DFT results

| compound | symmetry | system | functional | result |
|---|---|---|---|---|
| Co4GeSi3 | P2_1 | under 2.5 GPa | DFT-PBEsol | N(E) within ~0.4 eV of EF 0.385 states/eV per atom |
| InN | F-43m | uniaxial [111] strain of +2%, laterally clamped | DFT-PBE | minimum optical phonon frequency ω_min at the Γ point (imaginary modes negative) 418.0 cm^-1 |
| AsGaInN | P3m1 | uniaxial [11-20] strain of +2.4%, laterally clamped | MACE-MPA-0 (machine-learned potential) | E_strained − E_unstrained 3.626 meV atom⁻¹; uniaxial stress σ (positive in tension) 2.399 GPa |
| Ta2Nb2CN3 | Cm | +3% uniaxial strain along [100], other dimensions held | DFT (r2SCAN) | N(E) within ~0.2 eV of EF 0.312 states/eV per atom; E_strained − E_unstrained 12.98 meV atom⁻¹; uniaxial stress σ (positive in tension) 12.46 GPa |